DFT results

Within r2SCAN, monoclinic Ca2SiO4 (C2/c) is found to have a minimum distance from Ca to any other atom of 2.241 Å.